wurtzite SiGe (space group P63mc) / rev-vdW-DF2 / theoretical E$_{gap}$ 0.38 eV [experimental value: Si0.5Ge0.5 (alloy, amorphous): optical gap = 1.43 eV (film, hydrogenated a-Si,Ge:H, about 50 at.% Ge, magnetron sputtered, Tauc plot)]